Calculated properties

The reaction O-[C3H9Si]* + HfCl4 → O-HfCl3* + [C3H9Si]Cl at a full inhibitor layer of (dimethylamino)trimethylsilane (bound by SiMe3(NMe2) + H* → SiC3H9* + C2H7N; 3.1 per nm²) on monoclinic HfO2(-111) hydroxylated to 2.3 OH/nm² at terminal sites and 2.3 OH/nm² at bridging sites (1.31 nm² slab cell, gas phase at 10 Pa) was studied in transition-state theory on rev-vdW-DF2//r2SCAN+rVV10 (remark: not checked against measurements; a higher saddle may lie on the way; with estimated vibrations), where its activation energy of the reaction from the adsorbed state, from the local Arrhenius slope at 250 °C equals 2.62 eV, its log10 of the first-order rate constant for reaction of the adsorbed species, in s⁻¹, at 250 °C equals -14.1 and its log10 of the probability of reaction per gas-surface collision at 250 °C equals -28.9.
The reaction [C4H9S]* + Si(OH)(OtBu)3 → OH* + [C4H9S]Si(OtBu)3 (Si(OH)(OtBu)3 = tris(tert-butoxy)(hydroxy)silane) at a full inhibitor layer of butanethiol (bound by BuSH → C4H9S* + ½ H2; 6.1 per nm²), less one molecule per cell, on bare Cu(111) (1.48 nm² cell) was studied in rev-vdW-DF2//r2SCAN+rVV10 (remark: not checked against measurements; a surface atom is drawn up, over an unknown barrier; an inhibitor lifts off the surface, over an unknown barrier; from a constrained structure, not a true saddle), where its saddle-point energy relative to the isolated reactants equals 3.29 eV and its energy barrier with respect to the adsorbed state equals 3.84 eV.
The reaction Hf(NMe2)4 → C8H23HfN4* + H* (by C-H scission, on the surface's metal atoms; Hf(NMe2)4 = tetrakis(dimethylamido)hafnium) on bare cubic TaN(100), distorted (1.54 nm² cell) was studied in r2SCAN+rVV10 (remark: a structure isn't fully relaxed; the ideal slab's distortion is peculiar to this cell), where its q_Bader of the reacting C atom at the transition state equals 0.11 e and its q_Bader of the reacting H atom at the transition state equals -0.24 e.
Within transition-state theory on HSE06-D3(BJ)//r2SCAN+rVV10 (no better than guessing on published processes), the initial uptake of SiH3Cl with no inhibitor on Si0.5Ge0.5(100)-(2×1) with one H on each dimer atom versus amorphous SiO2 with 4.1 OH per nm² (precursor gas at 10 Pa) (remark: r2SCAN+rVV10 missed its lab check on sticking probabilities; first steps on ideal surfaces, not a film's selectivity; one patch of a glass that a learned potential made; the slab has a lower form; this approach missed its lab check on selectivity) is found to have a log10(rate on H-terminated SiGe / rate on SiO2) at 400 °C of -4.8, a log10(rate on H-terminated SiGe / rate on SiO2) at 500 °C of -4.0 and a log10(rate on H-terminated SiGe / rate on SiO2) at 600 °C of -3.4.
Within transition-state theory on rev-vdW-DF2//r2SCAN+rVV10, tetrakis(ethylmethylamido)hafnium adsorbed on amorphous SiO2 with a surface F density of 4.1 nm⁻² (1.45 nm² slab cell, gas phase at 10 Pa) (remark: not checked against measurements; one patch of a glass that a learned potential made; the slab has a lower form) is found to have a log10 θeq of the intact molecule at 250 °C, neglecting reactions of -9.0.
Within transition-state theory on rev-vdW-DF2//r2SCAN+rVV10, the reaction O-H* + Si(nPr)(OMe)3 → O-Si(nPr)(OMe)2* + MeOH (Si(nPr)(OMe)3 = trimethoxy(propyl)silane) on β-Si3N4(0001) surface with OH and NH densities of 6.0 and 6.0 nm⁻², respectively (1.50 nm² slab cell, gas phase at 10 Pa) (remark: this method missed its lab check on sticking probabilities; a lower path may exist; the slab has a lower form) is found to have an activation energy of the reaction from the adsorbed state, from the local Arrhenius slope at 250 °C of 1.10 eV, a log10 of the first-order rate constant for reaction of the adsorbed species, in s⁻¹, at 250 °C of 1.0, a lg(k_rev/s⁻¹), T = 250 °C of 2.5 and a log10 of the probability of reaction per gas-surface collision at 250 °C of -10.4.
Within transition-state theory on rev-vdW-DF2//r2SCAN+rVV10, the reaction C12H28NSi* → CH2* + C11H26NSi* at a full inhibitor layer of (dimethylamino)dimethyl(octyl)silane (bound by SiMe2(nOct)(NMe2) → SiC12H28N* + ½ H2; 1.9 per nm²) on clean Ru(0001) (cell footprint 1.57 nm²) (remark: r2SCAN+rVV10 missed its lab check on layers' densities and losses; some of the layer's molecules broke further as it was packed; the products may lie far above their lowest places; the reference surface relaxed to a lower form; with estimated vibrations) is found to have a lg(k_rev/s⁻¹), T = 250 °C of 10.3.
Within transition-state theory on rev-vdW-DF2//r2SCAN+rVV10, the reaction MoCp2H2 → C10H11Mo* + H* (by C-H scission; MoCp2H2 = bis(cyclopentadienyl)dihydridomolybdenum) at a full inhibitor layer of acetylacetone (enol) (bound by Hacac → C5H7O2* + ½ H2; 2.7 per nm²) on clean W(110) (1.48 nm² slab cell, gas phase at 10 Pa) (remark: not checked against measurements; assumes that the H is carried off; the inhibitors move aside, over an unknown barrier; with estimated vibrations) is found to have a log10 of the net rate per site in s⁻¹ at 150 °C, ignoring competing reactions of -25.3, a log10 of the net rate per site in s⁻¹ at 250 °C, ignoring competing reactions of -20.7 and a log10 of the net rate per site in s⁻¹ at 350 °C, ignoring competing reactions of -17.5.
Within transition-state theory on rev-vdW-DF2//r2SCAN+rVV10, the reaction CoCp(CO)2 → Co(CO)2* + C5H5* (CoCp(CO)2 = dicarbonyl(cyclopentadienyl)cobalt) at a full inhibitor layer of (dimethylamino)trimethylsilane (bound by SiMe3(NMe2) → SiC5H14N* + ½ H2; 2.0 per nm²) on clean Co(0001) (1.47 nm² slab cell, gas phase at 10 Pa) (remark: not checked against measurements; a higher saddle may lie on the way; no saddle was found; other bonds change too; the inhibitors move aside, over an unknown barrier; the product can fall back, so it assumes a further step that takes 1 s; the products lie above the transition state; with estimated vibrations) is found to have a log10 of the net rate per site in s⁻¹ at 150 °C, ignoring competing reactions of -7.4, a log10 of the net rate per site in s⁻¹ at 250 °C, ignoring competing reactions of -6.0 and a log10 of the net rate per site in s⁻¹ at 350 °C, ignoring competing reactions of -6.5.
Within r2SCAN+rVV10, the reaction O-H* + MoO2Cl2 → O-MoO2Cl* + HCl at a full inhibitor layer of aniline (bound by aniline + OH* → C6H6N* + H2O; 3.6 per nm²), less one molecule per cell, on wurtzite CoO(0001) with 5.7 bridging OH per nm² (a model of native cobalt oxide) (cell footprint 1.40 nm²) (remark: the reference layer relaxed to a lower form) is found to have a H–Cl distance between the reacting atoms in the transition state of 1.68 Å, a Mo–O distance between the reacting atoms in the transition state of 1.89 Å, an O–H distance between the reacting atoms in the transition state of 1.10 Å and a Mo–Cl distance between the reacting atoms in the transition state of 3.35 Å.
Within transition-state theory on optB88-vdW//r2SCAN+rVV10, the reaction MoF6 → MoF5* + F* (opening one of the surface's Si-Ge bonds) on Si0.5Ge0.5(100)-(2×1), with one H on each dimer atom (1.22 nm² cell, gas at 10 Pa) (remark: r2SCAN+rVV10 missed its lab check on sticking probabilities; a spin crossing wasn't calculated; an electron probably moves on adsorption; from a constrained structure, not a true saddle; its electronic state is in doubt; one random arrangement of the alloy; the path was followed in a higher electronic state; the product can fall back, so it assumes a further step that takes 1 s; with estimated vibrations) is found to have a log10 of the net rate per site in s⁻¹ at 150 °C, ignoring competing reactions of -5.7, a log10 of the net rate per site in s⁻¹ at 250 °C, ignoring competing reactions of -7.1, a log10 of the net rate per site in s⁻¹ at 350 °C, ignoring competing reactions of -8.0 and a log10 of the net rate per site in s⁻¹ at 450 °C, ignoring competing reactions of -8.7.
The reaction MoCl5 → MoCl4* + Cl* at a full inhibitor layer of butanoic acid (bound by nPrCOOH → C4H7O2* + ½ H2; 5.6 per nm²) on bare TiN(100) (1.78 nm² cell) was studied in rev-vdW-DF2//r2SCAN+rVV10 (remark: not checked against measurements; a product has no bond to the surface, and might desorb), where its final-state energy with products adsorbed, relative to reactants at infinite separation equals 0.73 eV.
Within transition-state theory on r2SCAN+rVV10, the reaction [C6H6N]* + HfCl4 → Cl* + [C6H6N]HfCl3* at a full inhibitor layer of aniline (bound by aniline → C6H6N* + ½ H2; 3.9 per nm²), less one molecule per cell, on (2×1) oxygen-covered Mo(110) surface (½ ML in threefold sites) (1.82 nm² slab cell, gas phase at 10 Pa) (remark: not checked against measurements; from a constrained structure, not a true saddle; the top may be a constrained point on the way into the layer; with estimated vibrations) is found to have a log10 of the prefactor of the reaction from the adsorbed state in s⁻¹ at 250 °C of 12.6 and a log10 of the first-order rate constant for reaction of the adsorbed species, in s⁻¹, at 250 °C of 5.9.
The reaction Ru(C6H6)(chd·H)* + H2 → Ru(chd·H)(H2)* + C6H6 on amorphous MoO3 with 4.1 OH per nm² (a model of molybdenum's native oxide), carrying the product of O-H* + Ru(C6H6)(chd) → O-Ru(C6H6)(chd·H)* (1.46 nm² slab cell, gas phase at 10 Pa) was studied in transition-state theory on r2SCAN+rVV10 (remark: not checked against measurements; a lower path may exist; from a constrained structure, not a true saddle; its electronic state is in doubt; one patch of a glass that a learned potential made; the precursor's own reaction is doubtful; with estimated vibrations), where its log10 of the net rate per site in s⁻¹ at 150 °C, ignoring competing reactions equals -14.4, its log10 of the net rate per site in s⁻¹ at 250 °C, ignoring competing reactions equals -11.1, its log10 of the net rate per site in s⁻¹ at 350 °C, ignoring competing reactions equals -8.9 and its log10 of the net rate per site in s⁻¹ at 450 °C, ignoring competing reactions equals -7.3.
The reaction Ru(CO)3(dmbd·H)* + H2 → Ru(CO)2(dmbd·H)(H2)* + CO on amorphous WO3 with 4.1 OH per nm² (a model of tungsten's native oxide), carrying the product of O-H* + Ru(dmbd)(CO)3 → O-Ru(CO)3(dmbd·H)* (1.46 nm² cell) was studied in r2SCAN+rVV10 (remark: not checked against measurements; one patch of a glass that a learned potential made), where its final-state energy with products adsorbed, relative to reactants at infinite separation equals 0.80 eV, its reaction energy from the separated reactants to the separated products equals 1.01 eV and its energy required to desorb the gaseous product equals 0.21 eV.
Within transition-state theory on optB88-vdW//r2SCAN+rVV10, the reaction O-H* + Ru(EtCp)2 → O-Ru(EtCp)* + EtCpH (Ru(EtCp)2 = bis(ethylcyclopentadienyl)ruthenium) on Cu2O(100) with 5.6 bridging OH/nm² (model of native copper oxide) (1.43 nm² slab cell, gas phase at 10 Pa) (remark: r2SCAN+rVV10 missed its lab check on sticking probabilities) is found to have a log10 of the first-order rate constant for reaction of the adsorbed species, in s⁻¹, at 250 °C of -6.9.
Within transition-state theory on r2SCAN+rVV10, the reaction [C4H8O]H* + MoCl5 → [C4H8O]MoCl4* + HCl at a full inhibitor layer of butanal (bound by butanal + H* → C4H9O*; 3.0 per nm²), less one molecule per cell, on hydroxylated monoclinic ZrO2(-111), with 4.5 bridging OH per nm² (1.33 nm² cell, gas at 10 Pa) (remark: not checked against measurements; other bonds change too; with estimated vibrations) is found to have a log10 of the prefactor of the reaction from the adsorbed state in s⁻¹ at 400 °C of 13.2 and a log10 of the first-order rate constant for reaction of the adsorbed species, in s⁻¹, at 400 °C of 9.3.
The reaction O-[C3H9Si]* + HfCl4 → O-HfCl3* + [C3H9Si]Cl at a full inhibitor layer of (dimethylamino)trimethylsilane (bound by SiMe3(NMe2) + H* → SiC3H9* + C2H7N; 2.3 per nm²) on hydroxylated rutile SnO2(110), with 4.7 terminal OH and 4.7 bridging OH per nm² (1.29 nm² cell) was studied in HSE06-D3(BJ)//r2SCAN+rVV10 (remark: not checked against measurements; sensitive to the slab's thickness; the top may be a constrained point on the way into the layer), where its saddle-point energy relative to the isolated reactants equals 0.87 eV.